Calculated properties

crystal, symmetry, case, theory, remark, result
"breaking of the V-O bond in a cluster model of V2O5, VO(OH)2-OVO(OH)2, by aqueous H2O2 along a pathway that preserves the latter's O-O bond", -, "3 extra explicit H2O, [etchant] = 1 M, incoming ligand coordinates to the metal first", ωB97M-V/SMD//B3LYP-D4, "this method missed its lab check; the metal has fewer neighbors than in many solids, so may react far more easily than its film; the metal may hold too few waters; ωB97M-V's barriers on metals are below measured ones; forms with a further bridge, which can be much lower, were left out", "overall free-energy barrier ΔG‡ (25 °C, largest climb from the reactants or any earlier minimum) 47.9 kJ mol⁻¹; common logarithm of the transition-state theory (TST) rate per bond per second in 1 molar etchant at 25 °C 4.4"
"transition state 1 of the Si(NH2)2(OH)-N(SiH3)2 + HF2⁻ reaction in water (Si-N cleavage, silicon nitride cluster model)", -, "3 further explicit waters, etchant at 1 mol/L, associative path; at this point: Si-F forms", B3LYP-D4/C-PCM, -, length of the Si–N bond to the leaving group 1.744 angstrom; absolute value of the imaginary frequency 131 1/cm; forming Si–F bond distance 2.362 angstrom; bond angle between the attacking and departing groups 175 °
SiH2I2 adsorbed on hydroxylated bixbyite Y2O3(111) with 3.1 × 10¹⁴ bridging OH per cm², -, "coverage 0.52 per nm², reacted: split into SiH2 (on O) and 2 × I (on Y), 2 I-Si bonds opened", rev-vdW-DF2//r2SCAN+rVV10, not checked against measurements; other products may be lower, reactive adsorption energy relative to the gas-phase molecule (negative = exothermic) -4.41 eV
gaseous Zr(NH2)2(NMe2)2, -, name: diamidobis(dimethylamido)zirconium, ωB97M-V//ωB97X-D3(BJ), -, ΔE for cation relaxation from the neutral equilibrium structure -0.84 eV
gaseous Rh(acac)(chd), -, "acac: acetylacetonato, chd: 1,3-cyclohexadiene", PBE0-D3(BJ), -, "Rh-O internuclear separation (center-ligand) 2.037 angstrom; d_min(Rh-C), central atom to ligand 2.062 angstrom; longest rhodium-carbon distance from centre to ligand 2.113 angstrom; intrinsic atomic orbital (IAO) charge of the central Rh atom 0.65 e; QTAIM charge on the central Rh 0.69 e"
amorphous indium gallium zinc oxide with an atomic ratio of In:Ga:Zn = 1:4:1, -, "Ga atom (bonded to 5 O; 3.18 Å from the defect) at interstitial H (charge -1; as H on metal; nearest metals In at 1.9 Å, In at 2.0 Å, Zn at 2.8 Å, In at 2.9 Å and Ga at 3.2 Å)", r2SCAN, such values missed their lab check; a learned potential made the glass; usually not the lowest form at this charge, C_Q(⁷¹Ga) 21.1 MHz; electric field gradient asymmetry parameter 0.60
amorphous TiO2 with 4.1 OH/nm², -, "reaction O-H* + Ru(tmm)(CO)3 → O-Ru(CO)3(tmm·H)* (Ru(tmm)(CO)3 = tricarbonyl(trimethylenemethane)ruthenium) at a full inhibitor layer of 3-hexyne (bound by hexyne + H* → C6H11*; 2.7 per nm²), less one molecule per cell,, in-plane cell area 1.46 nm², pressure of the gas 10 Pa", transition-state theory on HSE06-D3(BJ)//r2SCAN+rVV10, not checked against measurements; one patch of a glass that a learned potential made; with estimated vibrations, "Arrhenius activation energy Ea with the adsorbed state as initial state, T = 250 °C 1.25 eV; log10[k(250 °C)/s⁻¹] for the adsorbed precursor state reacting 0.1; log10 of the back-reaction rate constant in s⁻¹ at 250 °C 1.7; log10 of the forward turnover frequency in s⁻¹ at 250 °C, neglecting the reverse reaction -7.2"
"wurtzite GaN alloyed with Zn and Si at 16.7% and 16.7% of the cation sites, respectively", -, "zero external stress, random alloy modelled by one Ga32Zn8Si8N48 SQS", r2SCAN+rVV10, not checked against measurements, static dielectric constant perpendicular to c at fixed strain 9.94; clamped static relative permittivity along the c axis 10.88
CH3CH(CH3)NC(CH2)NCH(CH3)CH3* → CH3CH(CH3)NCCH2* + CH3CH(CH3)N* on Si-terminated CoSi2(111), -, -, harmonic transition-state theory on r2SCAN+rVV10//rev-vdW-DF2, the same calculation in rev-vdW-DF2 missed its lab check on barriers, "200 °C forward rate constant, log10(k/s⁻¹) 4.9; 300 °C forward rate constant, log10(k/s⁻¹) 6.5; 400 °C forward rate constant, log10(k/s⁻¹) 7.6; log10 of the reverse rate coefficient in s⁻¹ per surface site at 300 °C, for unit coverages of the reacting species 3.1"
amorphous indium gallium zinc oxide with an atomic ratio of In:Ga:Zn = 2:1:1, -, "O atom (bonded to 2 In and 1 Ga; 3.22 Å from the defect) at an O vacancy (charge +2; the missing O was bonded to 1 In and 2 Ga; nearest metals In at 2.0 Å, Ga at 2.6 Å, Ga at 2.7 Å, Zn at 3.1 Å and Zn at 3.3 Å)", r2SCAN, "not checked against measurements; a learned potential made the glass; without the cell's charged background, about 0.2 eV higher per unit of positive charge; with the core hole its sign may differ", initial-state O 1s binding energy relative to the average for oxygen in the defect-free film 0.46 eV; defect-induced initial-state shift in the O 1s binding energy of the same atom 0.16 eV
elementary step Al(CH3)Cl* + * → AlCl* + CH3* on Mo(321), -, -, rev-vdW-DF2, -, "Al-C bond length in the transition state (breaking bond) 2.30 angstrom; magnitude of the imaginary vibrational wavenumber at the saddle point, slab kept rigid 138 1/cm; net charge on the adsorbate at the saddle point (Bader partitioning) -0.14 e; ΔE_ZPE‡ for the forward reaction -0.03 eV"
(101) surface of α-cristobalite SiO2 with a single-silanol density of 4.9 nm⁻², -, "Zr atom (in C7H13N2Zr; bonded to 2 N and 5 C, and to O of the surface) of the adsorbed product of the step O-Zr(C5H5)(NMe2)2* + NH3 → O-Zr(C5H5)(NH2)(NMe2)* + HNMe2 (earlier: ZrCp(NMe2)3 binds at O-H and loses NMe2 as HNMe2), surface concentration Γ = 0.61 nm⁻²", r2SCAN ΔSCF on r2SCAN+rVV10 geometries, not checked against measurements; the product may have lower forms; less sure for a transition metal in a compound, core-level Zr 3d5/2 binding-energy shift (relative to Zr bonded to 3 N and 5 C in gaseous ZrCp(NMe2)3) 1.05 eV; initial-state part of the Zr 3d5/2 shift (relative to Zr bonded to 3 N and 5 C in gaseous ZrCp(NMe2)3) 1.34 eV; final-state (screening) part of the Zr 3d5/2 shift (relative to Zr bonded to 3 N and 5 C in gaseous ZrCp(NMe2)3) -0.29 eV
reaction CH3NC(CH3)NCH2* + O* → CH3NC(CH3)NCH* + OH* on the Ir(111) surface, -, -, r2SCAN+rVV10//rev-vdW-DF2, not checked against measurements, "surface reaction energy ΔE, each adsorbate in its own cell 0.34 eV"
"aqueous cleavage of the Zn-O bond of Zn(OH)(H2O)2-OZn(OH)(H2O)2 (a cluster model of an oxide of In, Ga, Zn or Sn, such as IGZO or ITO) by NH2OH (by its O)", -, "3 extra explicit H2O, [etchant] = 1 M, incoming ligand coordinates to the metal first", ωB97M-V/C-PCM//B3LYP-D4, "this method missed its lab check; the change with temperature is unreliable; the metal has fewer neighbors than in many solids, so may react far more easily than its film; the metal may hold too few waters; ωB97M-V's barriers on metals are below measured ones; forms with a further bridge, which can be much lower, were left out", common logarithm of the transition-state theory (TST) rate per bond per second in 1 molar etchant at 80 °C 6.7
amorphous In2O3, -, "O atom (bonded to 4 In; 3.36 Å from the defect) at an O vacancy (charge +2; the missing O was bonded to 3 In; nearest metals In at 2.5 Å, In at 2.9 Å, In at 3.2 Å, In at 3.6 Å and In at 3.8 Å)", r2SCAN, "not checked against measurements; a learned potential made the glass; includes a lasting rearrangement of the glass; without the cell's charged background, about 0.2 eV higher per unit of positive charge; with the core hole its sign may differ", initial-state O 1s binding energy relative to the average for oxygen in the defect-free film 0.67 eV; defect-induced initial-state shift in the O 1s binding energy of the same atom -0.04 eV
RuSi, "Pm-3m, #221", "freestanding 0.42-nm-thick (111)-oriented thin film, 5-atomic-layer slab, Si termination on both surfaces, 300 K, current ∥ [1-21]", r2SCAN, not checked against measurements, "ballistic conductance divided by width (Gb/W) 4.87 G₀/nm; ballistic conductance normalised to cross-sectional area 0.897 ×10¹⁵ S/m²; ballistic conductance per area normalized to the bulk value 2.07; relative conductivity σ/σ_bulk (constant-τ approximation, same τ for both) 1.26"
the gas-phase reaction Mn(SiH3)(CO)5 → Mn(CO)5 + SiH3, -, -, PBE0-D3(BJ), -, Mn-Si bond length to the leaving ligand in the reactant 2.423 angstrom; total Wiberg-Mayer bond index to the leaving ligand 0.47; relaxed bond force constant k_relaxed for the bond that dissociates 127 N/m; sum of Bader atomic charges over the leaving ligand in the reactant 0.05 e; electronic dissociation energy to frozen fragments 264 kJ mol⁻¹
1T-HfS2, -, germanium replacing hafnium (Ge_{Hf}), r2SCAN+rVV10, -, number of unpaired spins in charge state +2 0.0; number of unpaired spins in charge state 0 0.0; number of unpaired spins in charge state -1 1; number of unpaired spins in charge state -2 0.0; Ge local moment for q = -1 (PAW sphere) 0.19 μB
amorphous InGaZnO4, -, "Ga atom (bonded to 4 O; 3.63 Å from the defect) at interstitial H (charge +1; as a hydroxyl; nearest metals Ga at 2.6 Å, In at 2.6 Å, Zn at 2.6 Å, Zn at 2.9 Å and Ga at 3.2 Å)", r2SCAN, such values missed their lab check; a learned potential made the glass; includes a lasting rearrangement of the glass, C_Q(⁷¹Ga) -11.7 MHz; electric field gradient asymmetry parameter 0.34
the gas-phase dissociative electron attachment e⁻ + WOCl4 → WCl4 + O⁻, -, -, CCSD(T)//ωB97X-D3(BJ), not checked against measurements; some of this molecule's thresholds have a large triples correction, thermodynamic energy threshold E_thr at 0 K 4.80 eV
gaseous LuH3, -, name: lutetium trihydride, PBE0-D3(BJ)//ωB97X-D3(BJ), not checked against measurements, IE_v 9.37 eV; adiabatic ionisation energy to the rearranged cation 7.51 eV; vertical EA 0.54 eV; EA_ad 0.90 eV; vertical detachment energy (VDE) of the anion 1.01 eV
wurtzite AlN, -, "magnesium–vacancy pair moving on the aluminum sublattice, path: the lowest for long-range travel within one plane, charge -4", r2SCAN, the pair may not be bound; not checked against measurements, migration barrier 2.37 eV
α-GaN, -, "phosphorus replacing nitrogen paired with the nitrogen self-interstitial (P_{N}–N_{i}), charge +1, atom: P with 2 N at 1.74 to 1.78 Å and 4 Ga at 2.11 to 2.67 Å, part of the defect", HSE06 ΔSCF on r2SCAN geometries, "such values missed their lab check, which had only other elements", P 2p BE shift referenced to the phosphorus-on-gallium defect with charge +2 -4.05 eV
bare Cu(111) slab, -, "reaction RuO4 → RuO3* + O* at a full inhibitor layer of diethyl sulfide (bound by Et2S → C4H9S* + ½ H2; 2.7 per nm²), simulation cell cross-section 1.48 nm²", rev-vdW-DF2//r2SCAN+rVV10, "not checked against measurements; from a constrained structure, not a true saddle; the inhibitors move aside, over an unknown barrier", "TS energy relative to separated reactants -1.97 eV; transition-state energy relative to the adsorbed state 0.68 eV; shift of the transition-state energy by the inhibitor, inhibited less uninhibited surface, each at its best site -0.17 eV"